[LDA] Hf3Ni3Ge2Si (P-62m), under biaxial strain of +3.6% in the (10-10) plane: electronic density of states near the Fermi level (within about 0.2 eV) = 0.507 states/eV per atom
[HSE06] Ga6P2AsSb3 (P3m1), under biaxial strain of -1% in the (0001) plane: calculated energy band gap = 0.31 eV
[PBEsol] Hf3Nb3Ru4Ir2 (P4/mmm) (remark: without LO-TO splitting): maximum zone-center phonon frequency (no LO-TO splitting) = 194 cm-1
[HSE06+D3(BJ)] YOI (P4/nmm), on the lattice of PuOI: calculated energy band gap = 4.41 eV